DFT results

the Rh₈Co (001) surface (space group I4/mmm) (3.7 Å slab) was studied in GGA-PBEsol (remark: not the ground state), where its net magnetic moment μ equals 0.45 μB/atom.

the CoAg₂Cu₃ (112̄0) surface (space group P3̄m1) (8.0 Å slab) was studied in r²SCAN, where its net magnetic moment μ equals 0.32 μB/atom.

Within r2SCAN+D3(BJ)-ATM, Cs₂RhF₄Cl₂ (space group I4/mmm) is found to have a net magnetic moment μ of 0.11 μB/atom.

the Mg₄CuO₅ (110) surface (space group I4/mmm) (6.3 Å slab) was studied in GGA-PBEsol, where its net magnetic moment μ equals 0.05 μB/atom.

Within HSE, Co₂Au₁₀InSn₃ (space group Cm) is found to have a net magnetic moment μ of 0.24 μB/atom.

CaNi₂O₅ (space group Pmmn) was studied in GGA-PBEsol, where its net magnetic moment μ equals 0.19 μB/atom.

A sheet of Li₂UBr₆ (space group P3̄1c) (2L) was studied in r2SCAN+D3(BJ) (remark: not the ground state), where its net magnetic moment μ equals 0.22 μB/atom.

Mn₂Co₄Ga₂C (space group I4/mmm) was studied in GGA-PBEsol, where its net magnetic moment μ equals 0.84 μB/atom.